First-principles data

amorphous SiO$_{2}$ slab bearing 4.1 OH per square nanometer of surface, band of the symmetric Ru-C stretch of CH bonded to two C and Ru (mixed with the Ru-O stretch of OH bonded to Ru and Si; one mode per cell) at the reacting site before the step O-H* + O-Ru(C5H5)* → (O)2Ru* + CpH (earlier: RuCp2 binds at O-H and loses Cp as CpH), supercell cross-section 1.5 nm² by r²SCAN+rVV10 (remark: such values missed their lab check in r2SCAN+rVV10; one small patch, and a learned potential made the glass; less sure, as it couples to atoms that were held) => harmonic wavenumber 403 cm-1, harmonic wavenumber with D in place of H 379 cm-1